Computed values

Compound & Case & Theory & Remark & Result \\
\hline
Si(100)-(2×1), with one H on each dimer atom & band of the Si-H stretch of SiH bonded to three Si (2 modes per cell) at the reacting site before the step Si-H* + HfBr4 → Si-HfBr3* + HBr, 1.2 nm² cell & rev-vdW-DF2 & not checked against measurements & infrared intensity (per cell, field normal to the surface) 34 km/mol \\
amorphous SiO2 with a surface OH density of 4.1 nm⁻² & band of the torsion of OH bonded to Si (one mode per cell) at the reacting site after the step O-H* + Si(nPr)(OMe)3 → O-Si(nPr)(OMe)2* + MeOH, supercell cross-section 1.5 nm² & PBEsol & not checked against measurements; one small patch, and a learned potential made the glass; the product may have lower forms; less sure, as it couples to atoms that were held; rough, from few k-points & infrared intensity (per cell, summed over both in-plane directions) 170 km/mol \\
hydroxylated monoclinic HfO2(-111), with 2.3 terminal OH and 2.3 bridging OH per nm² & band of the Si-N stretch of N bonded to two C, Hf and Si (mixed with the skeletal bend at N bonded to two C, Hf and Si; symmetric Si-C stretch of CH3 bonded to Si; one mode per cell) at the reacting site after the step O-H* + SiMe2(NMe2)2 → O-SiMe2(NMe2)* + HNMe2, 1.3 nm² cell & PBEsol & not checked against measurements; the product may have lower forms & infrared intensity (per cell, field normal to the surface) 12 km/mol \\
hydroxyl-covered (0001) face of alpha-Al2O3 with 15.3 bridged OH groups/nm² & band of the Mo-F stretch of F bonded to Mo (mixed with the bend of OH bonded to two Al; the lower in wavenumber of 2 such; one mode per cell) at the reacting site before the step O-H* + O-MoF5* → (O)2MoF4* + HF (earlier: MoF6 binds at O-H and loses F as HF), supercell cross-section 1.4 nm² & PBEsol & not checked against measurements; less sure, as it couples to atoms that were held & infrared intensity (per cell, field normal to the surface) 10 km/mol \\